Simulation summary

## tetragonal ZnSiAs₂(100)/monoclinic Al₂O₃(100) interface
r2SCAN+rVV10 results
work of separation: 0.218 J/m²
shortest distance across: 2.88 Å
interface dipole: -0.334 eV

## rhombohedral Sb₂TeSe₂(0001)/C-type Dy₂O₃(110) interface
r2SCAN+rVV10 results
work of separation: 0.454 J/m²
shortest distance across: 2.68 Å
interface dipole: 0.165 eV

## rhombohedral B(101̄1)/cubic AlSb(111)B interface
r2SCAN+rVV10 results
work of separation: 2.25 J/m²
shortest distance across: 2.06 Å
interface dipole: 0.486 eV

## β-Ta₂N(101̄0)/cubic Sr₃SnO(100) interface
r2SCAN+rVV10 results
work of separation: 2.82 J/m²
shortest distance across: 2.11 Å
contact potential: 1.26 eV

## D03 Fe₃Si(111)/hexagonal CdS(101̄0) interface
r2SCAN+rVV10 results
remark: this method failed a lab check: work of separation
work of separation: 1.94 J/m²

## rhombohedral Zr₃O(0001)/tetragonal ThOTe(001) interface
r2SCAN+rVV10 results
remark: this method failed a lab check: work of separation
work of separation: 1.95 J/m²

## trigonal GeO₂(101̄0)/monoclinic ZrSe₃(001) interface
r2SCAN+rVV10 results
work of separation: 0.229 J/m²
shortest distance across: 3.24 Å
interface dipole: 0.0129 eV

## P6/mmm SrPd5(0001) on R-3c LaAlO3(0001)
r2SCAN+rVV10 results
remark: this method failed a lab check: work of separation
work of separation: 1.29 J/m²

## cubic HfN(100)/orthorhombic RuAs₂(101) interface
r2SCAN+rVV10 results
remark: this method failed a lab check: work of separation
work of separation: 2.87 J/m²

## hexagonal PtSb(101̄0)/monoclinic AlGa₃N₄(010) [wurtzite (11-20)] interface
r2SCAN+rVV10 results
remark: this method failed a lab check: work of separation
work of separation: 1.09 J/m²

## P6322 Ni3N(0001) on Fm-3m Au(111)
r2SCAN+rVV10 results
work of separation: 3.24 J/m²
shortest distance across: 2.48 Å
contact potential: 0.183 eV

## Zn(0001) on top of LiNbO₃(112̄0)
r2SCAN+rVV10 results
remark: this method failed a lab check: a work of adhesion's change between two substrates
work of separation: 0.510 J/m²
work of adhesion (at most twice the metal's surface energy): 0.506 J/m²
contact angle: 97.1 degrees

## trigonal SrZn₂P₂(0001)/paraelectric BaAl₂O₄(101̄0) interface, coincidence cell 2
r2SCAN+rVV10 results
work of separation: 1.22 J/m²
shortest distance across: 1.98 Å
interface dipole: -0.327 eV

## bcc Li(110)/monoclinic ZnWO₄(010) interface
r2SCAN+rVV10 results
remark: this method failed a lab check: work of separation
work of separation: 1.64 J/m²

## trigonal BeF₂(101̄1)/cubic CaTe(100) interface
r2SCAN+rVV10 results
work of separation: 0.696 J/m²
shortest distance across: 2.18 Å
interface dipole: 1.44 eV

## trigonal ZrTe₂(0001)/cubic TiN(100) interface
r2SCAN+rVV10 results
work of separation: 0.802 J/m²
shortest distance across: 3.00 Å
contact potential: 2.13 eV

## tetragonal Sn(100)/trigonal PtSe₂(0001) interface
r2SCAN+rVV10 results
work of separation: 0.554 J/m²
shortest distance across: 3.08 Å
contact potential: -0.836 eV

## P-3m1 MgI2(01-11) on P-3m1 MgAl2C2(10-11)
r2SCAN+rVV10 results
work of separation: 0.457 J/m²
shortest distance across: 2.16 Å
interface dipole: 0.0460 eV

## Pm-3m K3OI(110) on P63mc AlN(11-20)
r2SCAN+rVV10 results
work of separation: 0.295 J/m²
shortest distance across: 2.87 Å
interface dipole: -1.06 eV

## Pnma PbCl2(101) on P42/mnm TiO2(100)
r2SCAN+rVV10 results
work of separation: 0.478 J/m²
shortest distance across: 2.52 Å
interface dipole: -0.167 eV

## I41/amd Sn(100) on P-6m2 WN(0001), fit 2
r2SCAN+rVV10 results
work of separation: 3.20 J/m²
shortest distance across: 2.75 Å
contact potential: -0.991 eV

## Pm-3m NiAl(110) on I-42d ZnSnP2(110)
r2SCAN+rVV10 results
remark: this method failed a lab check: work of separation
work of separation: 1.65 J/m²

## cubic CsBr(110)/monoclinic TiS₃(001) interface
r2SCAN+rVV10 results
work of separation: 0.299 J/m²
shortest distance across: 3.66 Å
interface dipole: -0.192 eV

## trigonal Ta₂C(011̄1)/hexagonal WC(101̄0) interface
r2SCAN+rVV10 results
work of separation: 4.57 J/m²
shortest distance across: 2.07 Å
contact potential: -0.957 eV